Computed values

According to LDA, TiPtGe (P63/mmc) (remark: doubtful: it includes the strain energy of another functional's geometry) has a formation energy from the elements of -0.77 eV per atom.
According to HSE03+SOC, AgLi2AsS4 (I-42m) has a calculated energy gap of 2.32 eV.
According to PBEsol, RbLiGeF6 (P312) has an atomic volume of 15.6 Å³ per atom.
At the r2SCAN level, tungsten nitride (W2N) (Pnnm) (at the lattice parameters of Nb2N) shows a density of states within about 0.2 eV of the Fermi energy of 0.531 states/eV per atom, an orientationally averaged unscreened plasma frequency of 4.889 eV and a bulk resistivity × MFP, directional mean of 10.68 10⁻¹⁶ Ω m².